{"formula": "intermetallic AgBi3", "sg": "#44", "xc": "G₀W₀@r²SCAN", "hot-electron lifetime at 2 eV (G0W0) [fs]": 8.8, "G0W0 electron inelastic scattering length at 2 eV [nm]": 7.1, "G0W0 electron inelastic scattering length at 5 eV [nm]": 2.0, "G0W0 hole lifetime at 2 eV [fs]": 7.6, "hot-hole inelastic mean free path λh at 2 eV from one-shot GW [nm]": 5.4}
{"formula": "AgCuZnSiSe4", "sg": "#82", "xc": "r²SCAN", "κph,a (300 K, r2SCAN BTE) [W/m-K]": 1.64, "lattice thermal cond. κ_latt ∥ b (T = 300 K, r2SCAN, Boltzmann eq.) [W/m-K]": 1.64, "phonon thermal conductivity along the c axis at room temperature from r2SCAN Boltzmann transport calculations [W/m-K]": 1.17, "κ-weighted median phonon MFP (r2SCAN, BTE, 300 K) [nm]": 42.6, "isotopically pure average lattice thermal conductivity at room temperature (r2SCAN, BTE) [W/m-K]": 1.49, "Γ_4ph/Γ_total of heat-carrying phonons at room temperature (r2SCAN, BTE) [%]": 18.3}